slab model of the monoclinic HfO₂ (010) surface (P21/c, free-standing, 5 cation layers), bare; r²SCAN+rVV10 (remark: not checked against measurements); cation Bader charge averaged over cation layer 1 on both sides (layer 1 = outermost) 2.61 e; cation Bader charge averaged over cation layer 2 on both sides (layer 1 = outermost) 2.64 e; cation Bader charge averaged over cation layer 3 on both sides (layer 1 = outermost) 2.65 e
free-standing (101̄0) La₂O₃ slab (hexagonal, P-3m1) comprising 4 cation layers, indexed on a 3.9 × 3.9 × 6.1 Å cell, 2×1 cell, with 2 H2O taken up on each face per 48 Å² cell; r²SCAN+rVV10 (remark: not checked against measurements; sensitive to the arrangement of H); mean cation Bader charge Q_B in cation layer 1 from the higher-vacuum-level side 2.13 e; mean cation Bader charge Q_B in cation layer 2 from the higher-vacuum-level side 2.08 e; mean cation Bader charge Q_B in cation layer 3 from the higher-vacuum-level side 2.08 e; mean cation Bader charge Q_B in cation layer 4 from the higher-vacuum-level side 2.13 e
antipolar Pbca ZrO₂ (010) slab in vacuum (6 cation layers), indexed on a 10.1 × 5.3 × 5.1 Å cell, with 2 HF taken up on each face per 51 Å² cell; r²SCAN+rVV10 (remark: not checked against measurements); cation Bader charge averaged over cation layer 1 on both sides (layer 1 = outermost) 2.69 e; cation Bader charge averaged over cation layer 2 on both sides (layer 1 = outermost) 2.68 e; cation Bader charge averaged over cation layer 3 on both sides (layer 1 = outermost) 2.68 e